1. InGaZnO4 quenched into the amorphous state at 3 K ps⁻¹, O atom (bonded to 1 In, 1 Ga and 2 Zn; to 1 Ga and 2 Zn without the defect; 3.00 Å from the defect) at an O vacancy (charge 0; the missing O was bonded to 2 Ga and 2 Zn; nearest metals Ga at 1.5 Å, Zn at 1.8 Å, Zn at 1.9 Å, Ga at 2.4 Å and Zn at 3.5 Å): r2SCAN (remark: such values missed their lab check; a learned potential made the glass) electric quadrupole coupling constant C_Q of the O-17 nucleus 3.15 MHz, EFG asymmetry parameter η 0.13